crystal, space group, method, remark, result
Ba2InIrO6, Fm-3m, HSE, -, largest magnitude of the magnetisation integrated over one Ir-centred atomic sphere 0.92 μ_B; largest magnitude of the magnetisation integrated over one O-centred atomic sphere 0.11 μ_B
Ca3Ag2Ge4, C2/m, r²SCAN, -, position of the reflectivity dip 550 nm; minimum reflectance of the dip 37 %
NdSbO4, P21/c, r²SCAN, -, G 37.9 GPa; tensile modulus 105 GPa; Poisson's ratio ν 0.39; theoretical density 6.85 g/cc; K 154 GPa; universal anisotropy 36
MnO3Tm, Pnma, r²SCAN+U, -, number of 5d electrons per thulium atom in filled states 1.2; Tm 5d-band center vs. VBM (occupied states) -4.55 eV; number of 3d electrons per manganese atom in filled states 4.9; Mn 3d-band center vs. VBM (occupied states) -4.31 eV; number of 2p electrons per oxygen atom in filled states 5.0; O 2p-band center vs. VBM (occupied states) -3.97 eV
Mg3Ru5P4, Pm, r²SCAN, -, Fermi-level DOS projected onto Ru 4d orbitals (per eV per Ru atom) 0.74; Fermi-level DOS projected onto P 3p orbitals (per eV per P atom) 0.23
Br2PSe4Tl5, Amm2, r²SCAN+rVV10, -, mean atomic volume 32 Å^3/atom
AlFe8Hf3, R3m, r²SCAN, -, density of states at the Fermi level 0.41 per eV per atom
N2PSc4, Cmcm, r²SCAN, -, density of states at the Fermi level 0.40 per eV per atom
CaPt3, R-3m, r²SCAN, -, mean atomic volume 18 Å^3/atom
BaCsF7Mg2, P4/mmm, r²SCAN, -, E_form -3.8 eV per atom
CsEuTe3O8, P-1, r²SCAN, -, shortest Te–O distance 1.85 Å; shortest Eu–O distance 2.30 Å; shortest Cs–O distance 3.11 Å
Br3ClCs6H2, C2/m, r²SCAN+rVV10 shifted to the HSE06 gap, -, zero-frequency electronic refractive index 1.63; electronic part of the relative permittivity (εel) 2.67; index of refraction at 589 nm 1.66; Δn (long-wavelength limit) 0.006; double refraction for 589 nm light 0.007; Abbe number (νd) 29
C2InSc4Sn, P-6m2, r²SCAN, -, DOS at EF with SOC 0.20 per eV per atom
F6Na2Sb, P4_2/mnm, r²SCAN, -, theoretical direct gap Eg^dir 0.51 eV; theoretical band-gap energy (incl. SOC) 0.51 eV
Cl4INaU, C2/m, HSE, -, theoretical bandgap 3.0 eV
B2InRh5Zr2, P4/mbm, r²SCAN, -, average partial charge on zirconium by Bader partitioning 1.76 e; average partial charge on rhodium by Bader partitioning -0.73 e; average partial charge on indium by Bader partitioning 0.47 e; average partial charge on boron by Bader partitioning -0.19 e
Au4BiLa2Sn, P-3m1, r²SCAN, -, density of states at the Fermi level 0.38 per eV per atom
C4Hf3Ti, Cmmm, r²SCAN, -, "CIE L* 72; CIELAB a* (+ red, − green) 1; CIE b* 3; colour coordinate C* (CIELAB) 4"
Al3FeIr4, P4/mmm, r²SCAN, -, DOS at EF with SOC 0.30 per eV per atom; cohesive energy Ec including the spin-orbit interaction 5.92 eV per atom
InIrPdSc, F-43m, r²SCAN, -, theoretical bandgap 0.0 eV
Ni2SnY, P6_3/mmc, r²SCAN, -, elastic constant C11 211 GPa; elastic constant C12 95.6 GPa; elastic constant C13 65.3 GPa; elastic constant C33 133 GPa; elastic constant C44 53.3 GPa
C7H7BN2O, P2_1/c, r²SCAN+rVV10, -, mean atomic volume 9 Å^3/atom
CoGaMn4N2, P-6m2, r²SCAN, -, G 75.8 GPa; tensile modulus 183 GPa; Poisson's ratio ν 0.21; theoretical density 6.85 g/cc; K 105 GPa; universal anisotropy 0.05
TaTiV4, F-43m, r²SCAN, -, "ε″ (interband, 3 eV) 17; ε″ (interband, 5 eV) 11"
LBO (B3LiO5), Pna2_1, r²SCAN, -, effective electron mass in the a direction 0.85 mₑ; c-axis electron effective mass 0.93 mₑ; effective mass of electrons along the crystallographic b axis 0.96 mₑ
AcLaO8Pa2, I-4m2, r²SCAN, -, shortest Pa–O distance 2.32 Å; shortest La–O distance 2.49 Å; shortest Ac–O distance 2.52 Å
Br11Pa, P-1, r²SCAN+rVV10, -, elastic constant C11 17.3 GPa; elastic constant C12 10.0 GPa; elastic constant C13 10.6 GPa; elastic constant C22 15.9 GPa; elastic constant C23 7.0 GPa; elastic constant C33 18.5 GPa
BaRhPdBi2, P21/m, r²SCAN+rVV10, -, number of 5p electrons per barium atom in filled states 6.0; Ba 5p-band center vs. EF (occupied states) -13.55 eV; number of 4d electrons per rhodium atom in filled states 8.6; Rh 4d-band center vs. EF (occupied states) -2.13 eV; number of 4d electrons per palladium atom in filled states 9.4; Pd 4d-band center vs. EF (occupied states) -2.84 eV
N6PZr3, Cmc2_1, r²SCAN, "metallic, and in good metals electrons carry most of the heat", Pugh ratio (K/G) 2.17; speed of sound (longitudinal) 7.78 km s⁻¹; S-wave velocity VS 4.16 km s⁻¹; average acoustic velocity 4.64 km s⁻¹; Debye temperature TD 611 K; theoretical minimum κL 1.7 W/m·K
Cs4Mo3O20U3, P1, r²SCAN, -, average QTAIM atomic volume of Cs 37.3 Å3; average QTAIM atomic volume of U 14.3 Å3; average QTAIM atomic volume of Mo 10.7 Å3; average QTAIM atomic volume of O 16.9 Å3
Al2LaNi3, P6/mmm, r²SCAN, -, size of the Al NMR quadrupolar coupling CQ 8.16 MHz; highest ν_NQR(Al) 2.45 MHz
C14H18Br2I2N2, P-1, r²SCAN+rVV10, -, average QTAIM atomic volume of C 10.2 Å3; average QTAIM atomic volume of H 6.6 Å3; average QTAIM atomic volume of N 12.8 Å3; average QTAIM atomic volume of I 39.1 Å3; average QTAIM atomic volume of Br 40.3 Å3